* PdMnSb (space group I-4m2, #119): SCAN (remark: not the ground state) calculated band gap 0.00 eV
* ordered Sn0.125Si0.375Ge0.5 (space group P1, #1), Cm order with 42% unlike pairs: hybrid DFT (HSE06) calculated band gap 0.59 eV
* ordered Cd0.5Zn0.5S (space group R3m, #160), -2.4% uniaxial strain along [0001], other dimensions held: HSE06@PBE calculated band gap 2.42 eV
* ordered Cd0.5Zn0.5O (space group P-4m2, #115): DFT (r2SCAN) calculated band gap 0.36 eV